* MoHfAs in P31m, neutral Mo vacancy (VMo), 27-atom simulation cell, with respect to the elemental phases: r2SCAN+D3(BJ) formation energy E_f 1.1 eV
* Pb3SnS4 in R-3m, neutral Sn interstitial, 32-atom cell, from the pure elements: DFT-PBEsol formation energy E_f 2.7 eV
* Ag₂H₂OFI in P2₁, neutral Ag vacancy (VAg) (7-fold site), 28-atom simulation cell, with respect to the elemental phases: DFT-r2SCAN formation energy E_f 1.2 eV
* Ru₈GeSi₇ in P4/mmm, neutral Ru vacancy (VRu) (next to 8 Si), 32-atom simulation cell, with respect to the elemental phases: LAK (remark: doubtful: it includes the strain energy of another functional's geometry) formation energy E_f 2.5 eV
* LiF₂H in P6₃/mmc, neutral F vacancy (VF), 32-atom simulation cell, with respect to the elemental phases: DFT-HSE06 formation energy E_f 6.5 eV
* NiWTi₂ in Fm3̄m, neutral Ni antisite on the W site (NiW), 32-atom simulation cell, with respect to the elemental phases: DFT-PBEsol formation energy E_f -0.8 eV
* Pd₅CoAs in P4/mmm, neutral Pd vacancy (VPd) (11-fold site), 28-atom simulation cell, with respect to the elemental phases: SevenNet-0 (machine-learned potential) formation energy E_f 1.3 eV
* Fe₂PbP₄O₁₄ in P1̄, neutral Pb antisite on the Fe site (PbFe) (site 2 of 2), 42-atom simulation cell, with respect to the elemental phases: DFT-HSE06 (remark: not the ground state) formation energy E_f 3.9 eV
* FeMgCs₂C₆N₆ in Fm3̄m, neutral C vacancy (VC), 32-atom simulation cell, with respect to the elemental phases: DFT-HSE06 (remark: doubtful: it includes the strain energy of another functional's geometry) formation energy E_f 3.4 eV
* Ta₂TiK₃O₉ in P3̄m1, neutral O vacancy (VO) (next to 1 Ta and 1 Ti), 30-atom simulation cell, with respect to the elemental phases: DFT-HSE06 (remark: doubtful: it includes the strain energy of another functional's geometry) formation energy E_f -1.8 eV
* Bi₂Pd₃S₂ in I2₁3, neutral Pd vacancy (VPd), 28-atom simulation cell, with respect to the elemental phases: DFT-r2SCAN formation energy E_f 1.1 eV
* Sn₈AgAu₄Pd₃ in P3̄m1, neutral Ag antisite on the Au site (AgAu) (next to 2 Pd and 6 Sn), 48-atom simulation cell, with respect to the elemental phases: optB88-vdW (remark: doubtful: it includes the strain energy of another functional's geometry) formation energy E_f 0.5 eV
* Al₄PtRh₃ in P4/mmm, neutral Pt vacancy (VPt), 32-atom simulation cell, with respect to the elemental phases: rev-vdW-DF2 (remark: doubtful: it includes the strain energy of another functional's geometry) formation energy E_f 1.5 eV
* InRhRuTi in F4̄3m, neutral Ti antisite on the In site (TiIn), 32-atom simulation cell, with respect to the elemental phases: DFT-r2SCAN formation energy E_f -0.8 eV
* AlIn₃Zn₂O₈ in R3̄m, neutral Al antisite on the In site (AlIn), 28-atom simulation cell, with respect to the elemental phases: DFT (LDA) (remark: doubtful: it includes the strain energy of another functional's geometry) formation energy E_f -3.6 eV
* ScNa₂SbTe₄ in P2/m, neutral Na vacancy (VNa) (site 1 of 2), 32-atom simulation cell, with respect to the elemental phases: r2SCAN+SOC (remark: doubtful: it includes the strain energy of another functional's geometry) formation energy E_f 2.1 eV
* Pt₃RhCa₂Si₄ in P4̄m2, neutral Pt vacancy (VPt) (4-fold site), 40-atom simulation cell, with respect to the elemental phases: DFT-r2SCAN formation energy E_f 3.0 eV
* Ga₅NAs₄ in Imm2, neutral Ga vacancy (VGa) (next to 2 N), 30-atom simulation cell, with respect to the elemental phases: PET-OMAD-S (machine-learned potential) formation energy E_f 2.2 eV
* Rh₅V₃ in Amm2, neutral vanadium vacancy (Vac(V)) (site 1 of 3), in the rhodium-rich limit, using a cell of 32 atoms: MACE-MPA-0 (machine-learned potential) formation energy E_f 1.5 eV
* palladium selenite (PdSeO₃), neutral Se vacancy (VSe) in a sheet, 40-atom simulation cell, with respect to the elemental phases: DFT-r2SCAN formation energy E_f 3.3 eV
* Sc₄Sb₃Se in Cmmm, neutral interstitial H (Hᵢ), 32-atom simulation cell, with respect to the elemental phases: DFT (LDA) (remark: doubtful: it includes the strain energy of another functional's geometry) formation energy E_f 0.3 eV
* Sb8Te3 in C2/m, neutral Sb vacancy (site 2 of 4), 33-atom cell, Sb-rich: rVV10 formation energy E_f 1.6 eV
* MoNb₂TaSe₈ in Pmm2, neutral Mo antisite on the Se site (MoSe) (site 4 of 4), 24-atom simulation cell, with respect to the elemental phases: DFT-HSE06 (remark: doubtful: it includes the strain energy of another functional's geometry) formation energy E_f 4.1 eV
* CoNi14Cu in Amm2, neutral Ni vacancy (site 2 of 7), 48-atom cell, from the pure elements: PET-OMat-S (machine-learned potential) formation energy E_f 1.4 eV
* WMoRu6 in P-3m1, neutral Mo-on-W antisite, 48-atom cell, from the pure elements: DFT-PBEsol formation energy E_f 0.0 eV
* Al₄NiRh₂Ir in R3̄m, neutral Ni antisite on the Ir site (NiIr), 32-atom simulation cell, with respect to the elemental phases: SevenNet-l3i5 (machine-learned potential) formation energy E_f 0.5 eV
* β-polonium, neutral interstitial C (Cᵢ), 32-atom simulation cell, with respect to the elemental phases: DFT-r2SCAN (remark: doubtful: it includes the strain energy of another functional's geometry) formation energy E_f 5.5 eV
* Sn₄PdPtCa₂ in Amm2, neutral Pd vacancy (VPd), 32-atom simulation cell, with respect to the elemental phases: MS-PBEl (remark: doubtful: it includes the strain energy of another functional's geometry) formation energy E_f 2.0 eV
* Co₅Ti₃B₂ in P4/mbm, neutral Co antisite on the B site (CoB), 40-atom simulation cell, with respect to the elemental phases: optPBE-vdW (remark: doubtful: it includes the strain energy of another functional's geometry) formation energy E_f 1.9 eV
* Cs2ZrCl6 in Fm-3m, neutral Zr vacancy, 36-atom cell, from the pure elements: optB88-vdW (remark: doubtful: it includes the strain energy of another functional's geometry) formation energy E_f 12.7 eV
* Sc₈SiAs₃Te₄ in R3̄m, neutral As vacancy (VAs), 32-atom simulation cell, with respect to the elemental phases: DFT (LDA) (remark: doubtful: it includes the strain energy of another functional's geometry) formation energy E_f 4.3 eV
* Zn₆MgSe₇ in R3m, neutral Se vacancy (VSe) (site 6 of 7), 42-atom simulation cell, with respect to the elemental phases: DFT-r2SCAN formation energy E_f 3.9 eV